First-principles data

At the PBE0-D3(BJ) on r2SCAN+rVV10 geometries level, one HCl molecule in amorphous TiSi2O6 network (at one cell's bottleneck, in a ring of 2 Ti, 4 Si and 6 O atoms, centred 1.8 Å from the nearest atom of the undisturbed glass, closest contact H to O 2.14 Å) (remark: not checked against measurements; a learned potential made the glass; for the intact gas, which may also react with the glass; counted from a lower form of the glass) shows a migration barrier from the lowest-energy site to the highest saddle point on the most favorable path through the glass of 1.88 eV.

According to r2SCAN with HSE06 band edges, the point defect Ta(Al) in ordered In0.25Al0.75P (#215) (an ordered alloy) has a q_max (stable charge states) of 2 e and a lowest value of q among the stable charge states of 0.00 e.

At the DD-PBE0 on HSE06 geometries level, the V(Ga)–B(Ga) complex in GaAs (gallium monoarsenide) (charge -1, spin 1, about Cs symmetry, nucleus: As with 4 Ga at 2.45 to 2.48 Å, 7.9 Å from the atom with the most spin, mean of 2 alike) (remark: the isotropic part lacks core polarization) shows an isotropic part of the ⁷⁵As hyperfine interaction of 6.73 MHz and an axial component T of the As-75 hyperfine tensor (A∥ = a_iso + 2T) of 8.17 MHz.

At the HSE06 on r2SCAN geometries level, a Zn atom (bonded to 4 O; 3.55 Å from the defect) at interstitial H (charge -1; as a hydroxyl; nearest metals In at 2.5 Å, In at 2.7 Å, In at 2.8 Å, In at 2.8 Å and In at 3.1 Å) in amorphous In-Zn oxide (In:Zn = 1:1) (remark: such values missed their lab check; a learned potential made the glass; it may ionize in a larger cell; metals trap two of the electrons, and in HSE06 such forms are almost never as stable as charge +1) shows a ⁶⁷Zn C_Q of -16.9 MHz.

At the ωB97M-V/SMD//B3LYP-D4 level, the transition state in the aqueous cleavage of the In-O bond of In(OH)2(H2O)-OSn(OH)3 (a cluster model of an oxide of In, Ga, Zn or Sn, such as IGZO or ITO) by OH⁻ (3 further explicit waters, etchant at 1 mol/L, hydrolysis; at this point: In-O breaks and H transfer) shows a Wiberg bond order between the central In and the leaving O of 0.07, an IAO net charge q(In) of the central atom of 1.58 e and an IAO charge on the leaving O of -0.89 e.

At the DFT-r2SCAN level, substitutionally Nb-doped MgZnO2 (Pmc21), Nb_Zn on 3.12% of the Zn sites, 6.6×10²⁰ cm⁻³ (ordered alloy, periodic array of neutral dopants, at the undoped r2SCAN lattice) (remark: not checked against measurements) shows an average relative change in lattice parameter for an unconstrained cell of 0.207 %, a Δa/a₀ on relaxing the cell of 0.380 %, a b-axis strain for a fully relaxed cell of 0.465 %, a Δc/c upon cell relaxation of -0.224 %, a Δa/a per unit doping concentration of 3.13 Å3 and a calculated ΔEg from dopant-induced strain only of -0.012 eV.

At the r2SCAN-D4/SMD//B3LYP-D4 with no outer waters and a literature proton hydration energy level, the aqueous equilibrium [Ge(C2H4NO2)2(OH)2] + H2O ⇌ [Ge(C2H4NO2)2(OH)3]⁻ + H⁺ (ligand, in any protonation state: glycinate) (remark: the same calculation in ωB97M-V/SMD missed its lab check; the method's mean absolute error on like measurements is 4.0 log units) shows an acidity constant pK_a at 25 °C of 12.8.

At the DFT-r2SCAN level, an O atom (bonded to 1 Ga and 2 Zn; 2.95 Å from the defect) at an O vacancy holding one H (charge -1; as H on metal; the missing O was bonded to 1 In, 1 Ga and 1 Zn; nearest metals In at 1.6 Å, Zn at 1.9 Å, Ga at 2.1 Å, Ga at 3.1 Å and Ga at 3.3 Å) in a-In–Ga–Zn–O with cation ratio In:Ga:Zn = 1:2:1 (remark: such values missed their lab check; a learned potential made the glass; it may ionize in a larger cell; metals trap two of the electrons, and in HSE06 such forms are almost never as stable as charge +1; includes a lasting rearrangement of the glass) shows a ¹⁷O C_Q of 5.81 MHz and a quadrupole asymmetry parameter η of 0.38.

According to DFT-HSE06, an H atom in an interstitial position near the boundary between orthorhombic Hf0.5Zr0.5O2(100) and amorphous Al2O3 (6.4 Å into the orthorhombic Hf0.5Zr0.5O2 from interface 1, bonded to 1 O at charge +1, bonded to 1 Hf + 2 Zr at charge -1) (remark: one site in one model) has a net spin moment of the cell at charge +1 of 0.00 μ_B, a d_min of the H atom (bond to O, q = +1) of 0.970 Å and an atomic charge of H in the intrinsic atomic orbital basis, charge state +1 of 0.36 e.

At the DFT-r2SCAN level, Zr at the (11-22)[1-100] symmetric tilt grain boundary in hcp Ru (one solute atom per 0.95 nm²) (remark: only its sign was checked against measurements; the host has moments that may be an artifact) shows a Rice-Wang strengthening energy per solute atom (positive = strengthening, negative = embrittling), solute in its most stable site on either fracture surface of -0.99 eV and a work of separation with solute minus that without, per area (solute at the most stable site of either fracture surface) of -0.17 J/m2.

According to r2SCAN with semicore states, a Ga atom (bonded to 4 O at 1.82 to 1.89 Å) in a-In-Ga-O (cation ratio In:Ga = 1:2) (defect-free, quenched sample 5) (remark: such values missed their lab check; a learned potential made the glass) has a ⁷¹Ga quadrupolar coupling constant C_Q of -17.0 MHz.

At the DFT-r2SCAN level, the point defect Hf(Y) in cubic yttrium sesquioxide (charge -1, on the Y site with 6 O at 2.25 to 2.33 Å) (remark: such values missed their lab check, which had only other elements) shows an initial-state chemical shift of the yttrium 3d binding energy for one atom 3.4 Å from the centre of the defect, referenced to the perfect lattice of -0.17 eV, an yttrium 3d initial-state chemical shift in binding energy, referenced to the perfect lattice, for the atom with the 4th highest value among 4 distinct kinds lying 3.5 Å from the centre of the defect of -0.46 eV, an initial-state chemical shift of the yttrium 3d binding energy, referenced to the perfect host, for the atom with the 3rd highest value among 4 distinct kinds located 3.5 Å from the centre of the defect of -0.39 eV, an Y 3d BE shift vs. defect-free bulk in the initial-state approximation (single atom 3.5 Å from the defect centre, 2nd highest in value of 4 environments at this distance) of -0.28 eV, an initial-state ΔEB(Y 3d) w.r.t. perfect crystal (mean of 2 atoms at r = 3.5 Å from defect center, highest-valued of 4 site types at this r) of -0.15 eV and an initial-state chemical shift of the yttrium 3d binding energy for one atom 3.6 Å from the centre of the defect, referenced to the perfect lattice of -0.35 eV.

At the HSE06 on r2SCAN geometries level, the nearest metal to an H on metal at an O vacancy holding one H (charge +1) in a-In–Ga–Zn–O with cation ratio In:Ga:Zn = 1:3:2 (remark: such values missed their lab check; a learned potential made the glass; some sites include a lasting rearrangement of the glass) shows an average magnitude of C_Q(⁷¹Ga) over 18 such Ga sites of 18.3 MHz, a smallest magnitude of the ⁷¹Ga quadrupole coupling constant C_Q over 18 sites where the metal is Ga of 8.6 MHz, a ⁷¹Ga QCC magnitude (C_Q), max. of 18 sites where the metal is Ga of 27.9 MHz, a 1σ width of the distribution of ⁷¹Ga quadrupolar coupling magnitudes C_Q over 18 sites where that atom is gallium of 5.2 MHz and a mean ⁷¹Ga NQCC magnitude C_Q, averaged over the 14 sites bonded to 3 O and 1 H of 18.0 MHz.

At the DFT-r2SCAN level, an In atom (bonded to 6 O; 3.88 Å from the defect) at an O vacancy holding one H (charge -1; as H on metal; the missing O was bonded to 3 Ga; nearest metals Ga at 1.7 Å, Ga at 1.7 Å, Ga at 1.7 Å, Ga at 3.5 Å and Ga at 3.7 Å) in amorphous In-Ga-Zn oxide (In:Ga:Zn = 1:4:1) (remark: not checked against measurements; a learned potential made the glass; metals trap two of the electrons, and in HSE06 such forms are almost never as stable as charge +1; without the cell's charged background, about 0.2 eV higher per unit of positive charge; with the core hole its sign may differ) shows an initial-state In 1s core-level shift (CLS) from the mean In binding energy in the defect-free film of -0.58 eV and an initial-state chemical shift of the In 1s XPS binding energy from the same atom's defect-free value of -0.05 eV.

At the RPBE//rev-vdW-DF2 level, the elementary step SiH3CH2CHCH2* → SiH2CH2CHCH2* + H* at the Co/Si-terminated (110) surface of CoSi2 (remark: not checked against measurements) shows a reaction energy at infinite separation of the adsorbed species of -0.47 eV.

At the r2SCAN ΔSCF on r2SCAN+rVV10 geometries level, an O atom (in C4H11O2Si; bonded to C and Si; accepting an H bond from O; one of 2 alike) of the adsorbed product of the step O-Si(OEt)3* → O-SiH(OEt)2* + MeCH=O (earlier: Si(OEt)4 binds at O-H and loses OEt as EtOH) on α-cristobalite SiO2(101) with 4.9 single silanols per nm² (coverage 0.61 per nm²) (remark: its lab check passed, but had no case like this; the product may have lower forms) shows a BE(O 1s) relative to E_vac of the surface prior to adsorption (single-line experimental calibration) of 538.28 eV, an O 1s BE shift from the substrate signal of 0.31 eV, an O 1s initial-state shift vs. the substrate line of 0.38 eV and an O 1s final-state shift vs. the substrate line of -0.07 eV.